Crystal & Space group & Case & Functional & Remark & Average residual resistivity per at.% over crystal directions, dilute limit [μΩ cm per at.%] \\
\hline
titanium monosilicide & Pnma & F_i center & LAK + defect scattering theory & not checked against measurements; only the initial slope, as a whole at.% may add far less & 38.3 \\